First-principles data

Cu₃AsS₄ (Pmn2₁), Se_As defect, site fraction 1/4 by DFT (r2SCAN) => lattice constant a 7.407 angstrom, unit-cell parameter b 6.416 angstrom, lattice parameter c 6.161 angstrom, mean dopant–neighbour distance over the 4 closest atoms 2.431 angstrom, per-atom volume change ΔV/V_0 1.132 %
Pd5Se4 (P21/c) by DFT-PBEsol => lattice constant a 6.618 angstrom, unit-cell parameter b 4.580 angstrom, lattice parameter c 11.07 angstrom, density ρ 8.579 g/cm³, average distance from each atom to its closest neighbor 2.422 angstrom, lattice parameter β (conventional cell) 101.9 °
BaMnZnSe₃ (Cmcm) by DFT (r2SCAN) (remark: not the ground state) => lattice constant a 4.130 angstrom, unit-cell parameter b 14.06 angstrom, lattice parameter c 10.38 angstrom
La4SnSb2 (I-42d), Ga substituting for Sn, 1 in 4 by DFT (r2SCAN) => lattice constant a 9.717 angstrom, lattice parameter c 9.783 angstrom, mean dopant–neighbour distance over the 8 closest atoms 3.310 angstrom, per-atom volume change ΔV/V_0 -0.766 %
orthorhombic tantalum(V) nitride, vanadium at the Ta position (site 2 of 2), site fraction 1/18 by DFT (r2SCAN) => lattice constant a 3.865 angstrom, unit-cell parameter b 10.22 angstrom, lattice parameter c 10.29 angstrom, mean dopant–neighbour distance over the 6 closest atoms 2.061 angstrom, per-atom volume change ΔV/V_0 -0.719 %
cubic BaFeO₃, Ga_Fe defect, site fraction 1/7 by DFT (r2SCAN) => lattice constant a 3.954 angstrom, mean dopant–neighbour distance over the 6 closest atoms 2.044 angstrom, per-atom volume change ΔV/V_0 1.095 %
ScTaCr₄ (F-43m), Hf_Sc defect, site fraction 1/4 by DFT (r2SCAN) => lattice constant a 6.962 angstrom, mean dopant–neighbour distance over the 16 closest atoms 2.921 angstrom, per-atom volume change ΔV/V_0 0.103 %
Ba₄ScBi₃O₁₂ (Im-3m), Pb_Bi defect, site fraction 1/6 by DFT (r2SCAN) => lattice constant a 8.553 angstrom, mean dopant–neighbour distance over the 6 closest atoms 2.153 angstrom, per-atom volume change ΔV/V_0 -0.616 %
Ca₄Sn₃GeN₈ (R-3m) by DFT (r2SCAN) => lattice constant a 6.528 angstrom, lattice parameter c 16.43 angstrom
D022 TaAl3 (I4/mmm), Pb substituting for Al (site 1 of 2), 1 in 27 by DFT (r2SCAN) => lattice constant a 3.865 angstrom, lattice parameter c 8.545 angstrom, mean dopant–neighbour distance over the 12 closest atoms 2.895 angstrom, per-atom volume change ΔV/V_0 1.988 %
Ti₄Al (Imma) by DFT (r2SCAN) => lattice constant a 4.463 angstrom, unit-cell parameter b 5.593 angstrom, lattice parameter c 13.26 angstrom, density ρ 4.383 g/cm³, average distance from each atom to its closest neighbor 2.691 angstrom, min. internuclear distance 2.610 angstrom
Sc4IrCo2 (R-3m) by DFT (r2SCAN) => lattice constant a 4.421 angstrom, lattice parameter c 21.52 angstrom
TiNb₂Ru₃ (P4/mmm), Ta_Ti defect, site fraction 1/4 by DFT (r2SCAN) => lattice constant a 3.061 angstrom, lattice parameter c 9.869 angstrom, mean dopant–neighbour distance over the 8 closest atoms 2.660 angstrom, per-atom volume change ΔV/V_0 0.829 %
Ca₂MnAlO₅ (Cm), Sn_Al defect, site fraction 1/4 by DFT (r2SCAN) => lattice constant a 7.698 angstrom, unit-cell parameter b 15.06 angstrom, lattice parameter c 5.325 angstrom, mean dopant–neighbour distance over the 4 closest atoms 1.952 angstrom, per-atom volume change ΔV/V_0 4.053 %
Ta₂CrB₆ (P6/mmm) by DFT-PBEsol => lattice constant a 3.065 angstrom, lattice parameter c 9.452 angstrom
Hf₂PtGe₂ (C2/m), Fe_Pt defect, 25% Fe doping by DFT (r2SCAN) => lattice constant a 9.953 angstrom, unit-cell parameter b 4.004 angstrom, lattice parameter c 9.794 angstrom, mean dopant–neighbour distance over the 9 closest atoms 2.631 angstrom, per-atom volume change ΔV/V_0 -1.702 %
RhSn₂ (Fm-3m) by DFT (r2SCAN) => lattice constant a 6.346 angstrom
Ga₂Te₅ (digallium pentatelluride) (I4/m), Sc_Te defect (3-fold site), site fraction 1/20 by hybrid DFT (HSE06) => lattice constant a 8.012 angstrom, lattice parameter c 6.913 angstrom, mean dopant–neighbour distance over the 2 closest atoms 2.867 angstrom, per-atom volume change ΔV/V_0 -2.836 %
TaNb2Al (P4/mmm) by DFT (r2SCAN) => lattice constant a 3.394 angstrom, lattice parameter c 6.051 angstrom
Ba₃PtAs₄ (Immm) by DFT (r2SCAN) => lattice constant a 5.133 angstrom, unit-cell parameter b 5.853 angstrom, lattice parameter c 16.20 angstrom
WAlO4 (Cmmm) by DFT (r2SCAN) => lattice constant a 6.341 angstrom, unit-cell parameter b 6.644 angstrom, lattice parameter c 2.830 angstrom, density ρ 7.655 g/cm³, average distance from each atom to its closest neighbor 1.896 angstrom, average distance d_avg from W to the 6 nearest atoms 1.978 angstrom; vs measured: WAlO4 (C2/m): density = 7.69 g/cm³ (single crystal)
Mn₂Fe₃Pd₃Ni₂ (P4mm) by DFT-PBEsol (remark: not the ground state) => lattice constant a 2.683 angstrom, lattice parameter c 17.61 angstrom, density ρ 9.356 g/cm³, average distance from each atom to its closest neighbor 2.569 angstrom, min. internuclear distance 2.471 angstrom
Cs2PdSeTe (Cm) by hybrid DFT (HSE06) => lattice constant a 9.071 angstrom, unit-cell parameter b 11.09 angstrom, lattice parameter c 3.976 angstrom
Ga₄Al₂PSb₅ (P3m1), Ge_Ga defect (site 4 of 4), site fraction 1/12 by DFT (r2SCAN) => lattice constant a 4.265 angstrom, lattice parameter c 21.02 angstrom, mean dopant–neighbour distance over the 4 closest atoms 2.617 angstrom, per-atom volume change ΔV/V_0 0.390 %
MgB₄ (magnesium tetraboride) (Pnma), Sb_Mg defect, 25% Sb doping by DFT (r2SCAN) => lattice constant a 5.422 angstrom, unit-cell parameter b 4.426 angstrom, lattice parameter c 7.762 angstrom, mean dopant–neighbour distance over the 5 closest atoms 2.533 angstrom, per-atom volume change ΔV/V_0 4.827 %
Sr3NbAl2O9 (P-3m1), La substituting for Sr (site 2 of 2), 16.7% La by DFT (r2SCAN) => lattice constant a 5.456 angstrom, lattice parameter c 6.716 angstrom, mean dopant–neighbour distance over the 12 closest atoms 2.716 angstrom, per-atom volume change ΔV/V_0 0.003 %
Zr3O (R-3c), Cl substituting for O, 1 in 8 by DFT (r2SCAN) => lattice constant a 5.696 angstrom, lattice parameter c 15.75 angstrom, mean dopant–neighbour distance over the 6 closest atoms 2.458 angstrom, per-atom volume change ΔV/V_0 2.421 %
MoAgCl₆ (R-3), Ta_Mo defect, site fraction 1/4 by DFT (r2SCAN) => lattice constant a 6.227 angstrom, lattice parameter c 17.19 angstrom, mean dopant–neighbour distance over the 6 closest atoms 2.358 angstrom, per-atom volume change ΔV/V_0 1.840 %
Fe3Al (Fm-3m), Pb substituting for Al, 12.5% Pb by DFT (r2SCAN) => lattice constant a 5.833 angstrom, mean dopant–neighbour distance over the 8 closest atoms 2.617 angstrom, per-atom volume change ΔV/V_0 2.315 %
Mg2Ru2Sn (P4/mbm) by DFT (r2SCAN) => lattice constant a 6.587 angstrom, lattice parameter c 4.203 angstrom, density ρ 6.729 g/cm³, average distance from each atom to its closest neighbor 2.625 angstrom, min. internuclear distance 2.436 angstrom
MgTiTa₂O₈ (C2), Nb_Ti defect, site fraction 1/4 by DFT (r2SCAN) => lattice constant a 6.675 angstrom, unit-cell parameter b 10.52 angstrom, lattice parameter c 4.869 angstrom, mean dopant–neighbour distance over the 4 closest atoms 1.952 angstrom, per-atom volume change ΔV/V_0 0.742 %
SnO (tin monoxide) (Pmn2₁) by r2SCAN+rVV10 => lattice constant a 3.312 angstrom, unit-cell parameter b 5.767 angstrom, lattice parameter c 3.956 angstrom, density ρ 5.921 g/cm³, average distance from each atom to its closest neighbor 2.124 angstrom, average distance d_avg from Sn to the 3 nearest atoms 2.131 angstrom; vs measured: SnO (tetragonal, P4/nmm): density = 6.446 g/cm³ (273 K)